| Formula | Symmetry | Theory | Result |
|---|---|---|---|
| TlCo2PaO6 | #63 | hybrid DFT (HSE06) | calculated direct band gap 3.33 eV; calculated energy gap including spin-orbit interaction 3.20 eV |
| CaY2O4 | #62 | hybrid DFT (HSE06) | calculated direct band gap 5.31 eV; calculated energy gap including spin-orbit interaction 5.31 eV |
| CsTlAgBr6 | #5 | hybrid DFT (HSE06) | calculated direct band gap 1.31 eV; calculated energy gap including spin-orbit interaction 1.21 eV |
| BiSF | #186 | hybrid DFT (HSE06) | calculated direct band gap 2.67 eV; calculated energy gap including spin-orbit interaction 1.73 eV; calculated minimum direct band gap with spin-orbit coupling 1.94 eV |
| MgH10As4O16 | #2 | hybrid DFT (HSE06) | calculated direct band gap 6.06 eV; calculated energy gap including spin-orbit interaction 6.03 eV |
| Sr3PbBr8 | #21 | hybrid DFT (HSE06) | calculated direct band gap 5.06 eV; calculated energy gap including spin-orbit interaction 4.12 eV; calculated minimum direct band gap with spin-orbit coupling 4.24 eV |
| C36H42Cr | #5 | hybrid DFT (HSE06) | calculated direct band gap 2.99 eV |
| Pb4Bi2S7 | #166 | hybrid DFT (HSE06) | calculated direct band gap 1.01 eV; calculated energy gap including spin-orbit interaction 0.49 eV; calculated minimum direct band gap with spin-orbit coupling 0.49 eV |